Calculated properties

ωB97M-V//ωB97X-D3(BJ) predicts that the gas-phase dissociation MnEt(CO)4⁺ → Mn(CO)4⁺ + C2H5 (remark: not checked against measurements; far from the other functionals; the double hybrid and the other functionals disagree; a ground state's spin is unsure) has a dissociation energy at 0 K of 1.69 eV. rev-vdW-DF2 gives HBr adsorbed on Mo(321) precovered with 6.3 Br per nm² (1.11 nm² cell) a Br-H bond length within the adsorbate of 1.44 Å. rev-vdW-DF2 predicts that rhodium replacing one titanium atom 2.8 Å below the C54 TiSi2(131) surface terminated by silicon and titanium (lattice parameters a < b < c) (remark: this method missed its lab check on pure metals) has a substitution energy (Rh taken from solid Rh, Ti returned to solid Ti) of 0.63 eV and a segregation energy (from the like site 4.6 Å deep, negative if this site is favored) of 0.23 eV. GGA-PBEsol gives grain boundary diffusion of B along the Σ7 (321)[-111] symmetric tilt boundary in fcc Ir (remark: the same calculation in r2SCAN missed its lab check) an activation energy including any defect formation (along [-111]) of 1.14 eV, an activation energy including any defect formation (along [1-45]) of 2.07 eV, an activation energy in the easiest direction minus the bulk's of -1.36 eV and an activation energy in the easiest direction minus the bulk's, plus the segregation energy of -3.22 eV. RPBE//r²SCAN+rVV10 predicts that the reaction O-H* + Sn(tBu)(NMe2)3 → O-Sn(tBu)(NMe2)2* + HNMe2 (first ligand exchange) on hydroxylated α-Al2O3(0001), with 15.3 bridging OH per nm² (computational cell spanning 1.37 nm^2) (remark: not checked against measurements; other bonds change too) has a reaction energy (from the separated reactants to the separated products) of 0.54 eV. r²SCAN-D4//ωB97X-D3(BJ) predicts that gaseous Ni(CH2CHCH2)Br has an energy of the triplet relative to the singlet of 54.8 kJ/mol. LAK on r²SCAN geometries predicts that an In atom (bonded to 5 O; to 6 O without the defect; 3.13 Å from the defect) at an O vacancy with one H 2.8 Å away (charge -1; as H on metal; the missing O was bonded to 1 In, 1 Ga and 2 Zn; the metals nearest to the vacant site are Ga at 1.5 Å, In at 1.8 Å, Zn at 2.7 Å, Zn at 2.9 Å and Zn at 3.0 Å) in amorphous In-Ga-Zn oxide (In:Ga:Zn = 3:1:2) (remark: such values missed their lab check, which had only other elements; a learned potential made the glass; it may ionize in a larger cell; metals trap two of the electrons, and in HSE06 such forms are almost never as stable as charge +1) has a quadrupole coupling C_Q of ¹¹⁵In of -429 MHz. LAK ΔSCF on r²SCAN geometries gives an O atom (neighbours Zn at 1.89 Å (which has 4 O), Zn at 1.94 Å (3 O), In at 2.05 Å (4 O); 2.42 Å from the defect) at an O vacancy holding one H (charge +1; as H on metal; the missing O was bonded to 2 In and 2 Zn; nearest metals Zn at 1.9 Å, Zn at 1.9 Å, In at 2.1 Å, In at 2.5 Å and Zn at 3.7 Å) in amorphous indium gallium zinc oxide with an atomic ratio of In:Ga:Zn = 3:1:1 (remark: not checked against measurements; a learned potential made the glass; without the cell's charged background, about 0.2 eV higher per unit of positive charge) a core-level O 1s binding-energy shift (relative to its element's mean in the defect-free film) of -0.29 eV. GGA-PBEsol gives the band of the umbrella of GeH3 bonded to Ge (one mode per cell) at the reacting site after the step Ge2H6(g) → Ge2H5* + H* (at two bonded surface atoms (bare Si and bare Si)) on otherwise hydrogen-terminated Si(110) surface (slab model with a cell area of 1.3 nm²) (remark: not checked against measurements; the product may have lower forms) an infrared intensity (per cell, field normal to the surface) of 46 km/mol. r²SCAN+rVV10 with HSE06 band edges predicts that Cd on In's site in zinc-blende InSb (F-43m) (in the growth that favours it most, with chemical potentials relative to the elements of -0.16 eV for Cd and -0.41 eV for In) (remark: an unsure finite-size correction; not checked against measurements) has a formation energy with Fermi level at valence band top (charge -1) of 0.58 eV and a formation energy with Fermi level in mid gap of 0.40 eV. LAK on r²SCAN geometries predicts that an O atom (bonded to 2 In and 1 Ga; to 2 In and 2 Ga without the defect; 3.24 Å from the defect) at an O vacancy (charge 0; the missing O was bonded to 1 In and 2 Ga; nearest metals In at 1.8 Å, Ga at 1.8 Å, Ga at 2.7 Å, Ga at 3.0 Å and In at 3.6 Å) in amorphous ternary oxide containing indium and gallium in a mole ratio of 2 to 1 (remark: such values missed their lab check; a learned potential made the glass; the structure isn't a minimum in HSE06; it may ionize in a larger cell) has a quadrupole coupling C_Q of ¹⁷O of 3.61 MHz. r²SCAN molecular dynamics predicts that the recoil ejection of H from the surface of amorphous HfO2 with 6.7 OH per nm² (kick along the outward normal to the H atom, which has 1 H-O bond to the surface and is outermost, 1.19 nm² cell at 0 K) (remark: not checked against measurements; a learned potential made the glass) has an outward kinetic energy left to the H once it has escaped (estimated after a recoil of 6.176 eV) of 0.06 eV and an outward kinetic energy left to the H once it has escaped (estimated after a recoil of 7.467 eV) of 1.72 eV. r²SCAN predicts that an In atom (bonded to 5 O; 3.21 Å from the defect) at an O vacancy holding two H (charge +2; as one H on metal and a hydroxyl; the missing O was bonded to 3 Ga; nearest metals Ga at 1.5 Å, Zn at 2.9 Å, Ga at 3.0 Å, Ga at 3.0 Å and Ga at 3.0 Å) in amorphous indium gallium zinc oxide with an atomic ratio of In:Ga:Zn = 1:4:1 (remark: such values missed their lab check, which had only other elements; a learned potential made the glass; includes a lasting rearrangement of the glass; the sign means little, as η is near 1) has a quadrupole coupling C_Q of ¹¹⁵In of 246 MHz and a field-gradient asymmetry η of 0.99. collision-limit rate theory on ωB97M-V//ωB97X-D3(BJ) gives the gas-phase ligand-exchange reaction ScBr3 + Al(C2H5)3 → Sc(C2H5)Br2 + Al(C2H5)2Br (remark: not checked against measurements; no saddle was found, and the real rate may be far lower; the pair may be trapped as a complex) a log10 of an upper bound on the rate constant in cm³ molecule⁻¹ s⁻¹ (100 °C, high-pressure limit) of -11.0, a log10 of an upper bound on the rate constant in cm³ molecule⁻¹ s⁻¹ (200 °C, high-pressure limit) of -10.5, a log10 of an upper bound on the rate constant in cm³ molecule⁻¹ s⁻¹ (300 °C, high-pressure limit) of -10.2 and a log10 of an upper bound on the rate constant in cm³ molecule⁻¹ s⁻¹ (400 °C, high-pressure limit) of -10.0. ωB97M-V/C-PCM//B3LYP-D4 predicts that the Si-N bond-breaking reaction in wet etching of silicon nitride by aqueous H3PO4 plus H3O⁺ (cluster model Si(NHSiH3)F2-NHSiH3) (3 additional explicit water molecules, 1 M preassociated etchant, alternative associative pathway, not the lowest path found) (remark: this method missed its lab check; ωB97M-V's Si-N barriers are far below those from measured etch rates) has a Gibbs energy barrier at 25 °C (largest rise from the reactants or any minimum reached first) of 52.4 kJ/mol. PBE0-D3(BJ)//ωB97X-D3(BJ) gives the gas-phase ligand exchange MgCp2 + Al(CH3)3 → Mg(CH3)Cp + Al(CH3)2Cp (remark: not checked against measurements) a reaction enthalpy at 298 K of 76.2 kJ/mol.